DFT results

Within r2SCAN, Sr2MgPb2O7 in No. 113 is found to have a formation energy of -1.97 eV per atom. Within PET-MAD-S 1.6 (machine-learned potential), LiAuSe in No. 194 is found to have a formation energy of -0.55 eV per atom. In2GaP3 in No. 156 was studied in HSE06, where its calculated band gap equals 1.25 eV. Within HSE06@PBE, InGaO3 in No. 148 (+1.2% isotropic strain within the (0001) plane) is found to have a calculated band gap of 3.11 eV. Experimentally, unstrained InGaO3 (β-Ga2O3 type, C2/m) has a band gap of 3.3 eV (approximate). Within PBEsol, In3Cu5O4 in No. 6 is found to have a lattice constant a of 5.192 Å, a lattice constant b of 6.625 Å, a lattice constant c of 5.687 Å, a density of 6.596 g/cm³, a mean distance to the nearest neighbour of 1.947 Å and a β of the conventional cell of 110.8 °. SrCaRu2O6 in No. 38 was studied in AM05, where its net magnetic moment equals 0.00 μB per atom. HfZr2VO8 in No. 25 was studied in PBE, where its density equals 6.808 g/cm³, its mean distance to the nearest neighbour equals 2.034 Å, its lattice constant a equals 3.551 Å, its lattice constant b equals 3.555 Å, its lattice constant c equals 10.43 Å and its mean distance from the V site to its 4 nearest neighbours equals 1.989 Å. CoNi5O6 in No. 164 (-1.2% isotropic strain within the (0001) plane) was studied in PBEsol, where its volume equals 8.7 Å³ per atom.